Calculated properties

crystal	symmetry	case	theory	ionization potential [eV]
SnSi3(100) surface	C2/m	hydrogen-terminated film, 6.6 Å thick	AM05	4.63
Pb2TeS(11-20) surface	R-3m	t_film = 8.7 Å	PBE	4.68